[r2SCAN] Si (space group Fd-3m), ordered alloy with Ti on 1 of 16 Si sites, neutral Si15Ti cell of symmetry F-43m, in tension along [111], other stresses relaxed: σ_true at 1% tensile strain = 1.39 GPa, σ_true at 2.5% tensile strain = 3.45 GPa, σ_true at 5% tensile strain = 6.81 GPa, σ_true at 7.5% tensile strain = 9.94 GPa, σ_true at 10% tensile strain = 12.8 GPa, σ_true at 12.5% tensile strain = 15.2 GPa
[r²SCAN+rVV10] bare GaAs(110), surface As atom (bonded to H and 3 Ga; 0.4 Å below the adsorbate-free surface's top heavy atom) beside reacted HBr (split into Br (on Ga) and H (on As)), coverage 0.74 per nm² (remark: other products may be lower): As–H bond length = 1.51 Å, As-Ga bond length (min) = 2.45 Å, maximum As–Ga bond length = 2.50 Å
[r²SCAN ΔSCF] am-InGaZnO₄, In atom (neighbours O at 2.06, 2.09, 2.11, 2.17 and 2.18 Å; nearest metal Ga at 2.91 Å; 2.55 Å from the defect) at interstitial H (charge +1; as a hydroxyl; nearest metals In at 2.6 Å, In at 2.6 Å, In at 2.8 Å, Ga at 3.3 Å and In at 3.3 Å) (remark: not checked against measurements; a learned potential made the glass; without the cell's charged background, about 0.2 eV higher per unit of positive charge): XPS chemical shift ΔEb of the In 3d level relative to its mean in the defect-free film = 0.09 eV
[r²SCAN on HSE06 geometries] monoclinic HfO₂ (space group P2₁/c), Moᵢ, charge +1, spin 1/2, about C1 symmetry, nucleus: O with 4 Hf at 2.15 to 2.40 Å and 1 Mo at 2.20 Å, 2.2 Å from the atom with the most spin (remark: in a test radical the isotropic part was over 25% off the all-electron value): ¹⁷O A_iso = -2.85 MHz, ¹⁷O dipolar hyperfine coupling T (A∥ = a_iso + 2T) = -2.40 MHz
[rev-vdW-DF2] the reaction Mo(OH)N* → MoN* + OH* on Mo/N-terminated β-Mo2N(001) (remark: this method missed its lab check): activation energy from the adsorbed reactant = 1.30 eV
[r2SCAN] amorphous indium gallium zinc oxide with an atomic ratio of In:Ga:Zn = 1:3:2, O atom (neighbours Ga at 1.84 Å (which has 4 O), Ga at 2.05 Å (6 O), In at 2.16 Å (5 O); 3.23 Å from the defect) at an O vacancy (charge +1; the missing O was bonded to 1 In and 2 Zn; nearest metals In at 2.0 Å, Zn at 2.0 Å, Zn at 2.5 Å, In at 3.4 Å and In at 3.4 Å) (remark: not checked against measurements; a learned potential made the glass; this form is never the stable one in HSE06): ¹⁷O isotropic hfcc = -33.0 MHz, principal ¹⁷O hyperfine coupling constant of smallest magnitude = -23.7 MHz, intermediate-magnitude principal value of the ¹⁷O hyperfine tensor = -23.8 MHz, oxygen-17 principal hyperfine parameter A of largest magnitude = -51.6 MHz
[transition-state theory on r²SCAN+rVV10] α-AlF₃(011̄2) with a single AlF₃ ad-unit, ligand transfer F* + SiCl4 → Cl* + SiFCl3, which hands Cl to the added Al atom (originally bonded to 5 F; already with 2 Cl in place of as many F), A = 1.92 nm² per surface cell (remark: this method missed its lab check on barriers; a higher saddle may lie on the way; the barrier may be largely the molecule's release from another site; the products lie above the transition state): log10 of the rate of passing over the activation barrier in s⁻¹ per available site, gas reactant at 1 Torr, 150 °C = -0.7, log10 of the rate of passing over the activation barrier in s⁻¹ per available site, gas reactant at 1 Torr, 250 °C = -0.3, log10 of the rate of passing over the activation barrier in s⁻¹ per available site, gas reactant at 1 Torr, 350 °C = 0.0, log10 of the rate constant (s⁻¹) from the adsorbed state at 150 °C = 3.5, log10 of the rate constant (s⁻¹) from the adsorbed state at 250 °C = 5.2, log10 of the rate constant (s⁻¹) from the adsorbed state at 350 °C = 6.4
[rev-vdW-DF2//r²SCAN+rVV10] bare NiAl(110) following sulfur adsorption, 1.1 × 10¹⁴ cm⁻² S added, removal of one surface atom as Ni(g), A = 0.92 nm² per surface cell (remark: not checked against measurements; an upper bound): removal energy at the easiest site found, with any ligands taken from the surface = 5.73 eV
[rev-vdW-DF2] Al(CH₃)I₂(a) → Al(CH₃)I(a) + I(a) on the Mo(110) facet (remark: this method puts whole depositions too far uphill; a bond is so stretched that an adsorbate may be little more than its pieces; a pose with a barely broken bond is lower; an adsorbate has partly split): ΔEr (each adsorbed species calculated separately) = -0.18 eV
[PBEsol on r²SCAN+rVV10 geometries] Ba-substituted perovskite SrTiO₃ (1 Ba on Sr sites per 4 formula units), (001) film clamped to the lattice of SrRuO3, space group Pm, pseudocubic axes a ≤ b (remark: this method missed its lab check; for one orientation of the dopants): a-axis high-frequency permittivity ε∞ = 6.33, ε∞ along b = 6.33, ε∞ along c = 6.05
[r²SCAN+rVV10 on rev-vdW-DF2 geometries] bare TiN(100), ordered monolayer of the thiol C2H6S (R-SH → RS* + ½ H2, R = ethyl) (remark: this kind of calculation missed its lab check): surface coverage that minimizes the energy per molecule (out of 3.2, 3.74 and 4.48) = 3.20 molecules/nm²
[rev-vdW-DF2] elementary step CH₂CCCHCHC* → CHCCCHCHC* + H* at the Ni/Si-terminated (111) surface of NiSi (remark: not checked against measurements): ΔEr (each adsorbed species calculated separately) = 0.08 eV
[PBE0-D3(BJ)//ωB97X-D3(BJ)] gaseous Si(NMe2)2(OEt), name: bis(dimethylamido)(ethoxo)silicon (remark: not checked against measurements): ionization energy without geometry relaxation = 6.74 eV, adiabatic ionization potential = 5.31 eV, electron affinity at the fixed neutral geometry = 0.19 eV, EA_adiab = 1.02 eV, VDE (anion) = 1.66 eV
[HSE06] vanadium on W's site beside O on Se's site in free-standing monolayer 2H-WSe2 (remark: such values missed their lab check): ε(-1/0) − Ev = 0.75 eV, Ec − ε(-1/0) = 1.33 eV, (0/-1) charge transition level relative to the vacuum level = -4.73 eV
[TASK] an O vacancy with added H near the interface of amorphous HfO2 on amorphous InGaZnO4, 1.0 Å into the amorphous InGaZnO4 from interface 1 (remark: one site in one model; a metastable level in HSE06; the passivant doesn't stay bonded at the defect; includes a wider rearrangement of the stack; its depth differs with its charge; the same calculation in HSE06 missed its lab check): thermodynamic transition level ε(+2/+1) relative to the valence band maximum of amorphous InGaZnO₄ = 1.32 eV
[rev-vdW-DF2] surface reaction Ta((CH₃)₃CNH)(NH₂)(ads) → Ta(NH₂)(ads) + (CH₃)₃CNH(ads) on N-terminated ε-TaN(101̄1) (remark: this method puts whole depositions too far uphill): ΔEr (each adsorbed species calculated separately) = 0.05 eV
[HSE06] Cl-for-P substitution in suspended monolayer black phosphorus (remark: such values missed their lab check): ε(-1/0) − Ev = 1.82 eV, Ec − ε(-1/0) = -0.23 eV, (0/-1) charge transition level relative to the vacuum level = -3.64 eV
[r²SCAN+rVV10] amorphous Al2O3 with 7.2 OH per nm², reaction [C2H5O]* + Mo(CO)6 → [C2H5O]Mo(CO)5* + CO at a full inhibitor layer of ethanol (bound by EtOH + OH* → C2H5O* + H2O; 5.4 per nm²), 1.11 nm² cell (remark: one patch of a glass that a learned potential made; the slab has a lower form): interatomic distance between the reacting molybdenum and oxygen atoms at the transition state = 2.84 Å, interatomic distance between the reacting molybdenum and carbon atoms at the transition state = 4.68 Å
[r2SCAN] Rh (space group Fm3̄m), Hf substituting for Rh at an intrinsic stacking fault (ISF) on (111) (remark: not checked against measurements): E_seg at the site nearest the fault plane, negative for binding = -0.202 eV
[optB88-vdW//rev-vdW-DF2] the reaction CH2C(C)C(C)CH* → CH2CC* + CHCC* on Ru(10-11) (remark: not checked against measurements): ΔEr (each adsorbed species calculated separately) = -0.21 eV
[r2SCAN] V_O defect in amorphous In-Ga-Zn oxide, In/Ga/Zn = 1/1/2, average of O sites with first-shell composition In3Zn1 (remark: a learned potential made the glass; not checked against measurements): site energy relative to the O-site mean in charge state +2 = -0.16 eV
[r2SCAN] Cu (space group Fm3̄m), substitutional Mn solute on the Cu site at a coherent (111) twin boundary: Bader charge on Mn at the site closest to the fault plane = 0.70 e, shortest interatomic distance from Mn at the site adjacent to the fault plane (closest site) = 2.556 Å, Q_Bader(Mn), far from the fault = 0.70 e, shortest bond length of Mn in the bulk-like region away from the fault = 2.555 Å, V_rel (far from the fault) = 3.5 Å³
[r2SCAN] amorphous ternary oxide containing indium and gallium in a mole ratio of 1 to 1, O atom (bonded to 3 In and 1 Ga; 3.13 Å from the defect) at interstitial H (charge -1; as H on metal; nearest metals In at 1.8 Å, Ga at 2.1 Å, In at 2.3 Å, Ga at 3.3 Å and In at 3.4 Å) (remark: not checked against measurements; a learned potential made the glass; usually not the lowest form at this charge; without the cell's charged background, about 0.2 eV higher per unit of positive charge; with the core hole its sign may differ): initial-state O 1s core-level binding energy shift relative to the O average in the defect-free film = 0.06 eV, initial-state oxygen 1s core-electron binding energy minus that of the same atom without the defect = -0.18 eV
[PBE0-D3(BJ)//ωB97X-D3(BJ)] gaseous GaBr3(py), name: tribromo(pyridine)gallium (remark: not checked against measurements): ionization energy without geometry relaxation = 9.29 eV, adiabatic ionization potential = 8.84 eV, electron affinity at the fixed neutral geometry = 0.96 eV, EA_adiab = 1.44 eV, VDE (anion) = 1.77 eV